Mo₂O₁₁P₂ (Pnma), W(Mo) defect, 4c site (-0.0, 0.25, 0.22) | r2SCAN with HSE06 band edges | zero-phonon line energy E_ZPL for capture of an electron by the defect with charge +1: 3.08 eV | lattice reorganization energy λ (e⁻ capture, initial q = +1): 1.34 eV | ⟨ħω⟩ (e⁻ capture, initial q = +1): 69 meV | lower bound on the Huang–Rhys factor S for electron capture in charge state +1: 19.4 | configuration-coordinate crossing-point barrier for electron capture by the +1 charge state: 0.57 eV | peak photon energy emitted if electron capture by the +1 charge state is radiative: 1.74 eV